Within r²SCAN+rVV10, FrAs2S4 (space group No. 2) is found to have a nearest neighbours (S–S) of 2.09 Å, a nearest neighbours (As–S) of 2.22 Å and a nearest neighbours (Fr–S) of 3.45 Å.